formation of the S⁺ fragment ion from gaseous MoOS⁺ by neutral loss of MoO by ωB97M-V//ωB97X-D3(BJ) (remark: not checked against measurements) -> ΔE of dissociation at 0 K 6.69 eV
gas-phase dissociation GaMe2(CF3)⁺ → GaMe2⁺ + CF3 by ωB97M-V//ωB97X-D3(BJ) (remark: not checked against measurements) -> ΔE of dissociation at 0 K 0.21 eV
the gas-phase dissociation Ga(MeCp)Me2⁻ → GaMe2 + MeCp⁻ by ωB97M-V//ωB97X-D3(BJ) (remark: not checked against measurements) -> ΔE of dissociation at 0 K 1.36 eV
formation of the F⁺ fragment ion from gaseous WF5(OH)⁺ by neutral loss of WF4(OH) by ωB97M-V//ωB97X-D3(BJ) (remark: not checked against measurements) -> ΔE of dissociation at 0 K 10.20 eV